Simulation summary

Calculations on interstitial Cu in α-quartz SiO2 [P3221] with DD-RSH-CAM yield a r_min(Cu–O), charge state q = +2 of 1.89 angstrom, a r_min(Cu–O), charge state q = +1 of 1.97 angstrom and a r_min(Cu–O), charge state q = -1 of 2.13 angstrom.

With DFT-r2SCAN, we obtain for a Zn atom (neighbours O at 1.86, 1.88 and 1.89 Å; nearest metal Ga at 2.94 Å; 3.48 Å from the defect) at interstitial H (charge +1; as a hydroxyl; nearest metals Ga at 2.4 Å, In at 2.7 Å, Ga at 2.8 Å, Zn at 2.9 Å and In at 3.5 Å) in amorphous InGaZnO4 of low density (5.53 g/cm³) (remark: such values missed their lab check; a learned potential made the glass) a C_Q(⁶⁷Zn) of 55.6 MHz and an EFG tensor asymmetry of 0.19.